one Cr atom on free-standing monolayer h-BN with a four-atom hole (one N and its three neighbours)
functional: rev-vdW-DF2 on r2SCAN+rVV10 geometries
remark: the same calculation in r2SCAN+rVV10 missed its lab check
binding strength at the deepest site, measured from the isolated atom (positive if bound): 7.18 eV
energy of the lowest-energy site referenced to the adatom on the pristine sheet: -6.94 eV

F_O defect in melt-quenched amorphous InGaZnO4 (quench rate: 270 K/ps), O site, original bond lengths Ga–O 1.84 Å, Zn–O 2.05 and 2.18 Å, In–O 2.14 Å, E_F at the CBM, referenced to ½F2 and ½O2
functional: r2SCAN meta-GGA
remark: a learned potential made the glass; not checked against measurements; one site in one model
formation energy at charge +1: -0.61 eV

(110) surface of molybdenum with a 2×1 superstructure of oxygen in threefold hollows at half-monolayer coverage, surface Mo atom (bonded to 10 Mo, and to F of the adsorbate; 1.1 Å below the adsorbate-free surface's top heavy atom) beside reacted MoF6 (split into F4Mo (on Mo and O) and 2 × F (on Mo)), surface coverage 0.89 nm⁻²
functional: r2SCAN ΔSCF on r2SCAN+rVV10 geometries
remark: its lab check passed, but had no case like this; other products may be lower
Mo 3d5/2 XPS peak position on a Fermi-referenced binding-energy scale calibrated with one measured line: 228.07 eV
ΔBE(Mo 3d5/2) vs. the substrate peak: 0.18 eV
Mo 3d5/2 XPS shift due to initial-state effects, measured from the substrate's own peak: 0.27 eV
Mo 3d5/2 final-state shift vs. the substrate line: -0.09 eV

non-crystalline In2O3, O atom (bonded to 3 In; 3.55 Å from the defect) at interstitial H (charge +1; as a hydroxyl; nearest metals In at 2.6 Å, In at 2.7 Å, In at 2.8 Å, In at 2.9 Å and In at 3.1 Å)
functional: r2SCAN meta-GGA
remark: not checked against measurements; a learned potential made the glass; without the cell's charged background, about 0.2 eV higher per unit of positive charge; with the core hole its sign may differ
O 1s XPS binding energy shift (initial-state approximation) referenced to the mean of all O sites in the defect-free film: 0.33 eV
initial-state ΔBE(O 1s) vs. the same atom without the defect: 0.10 eV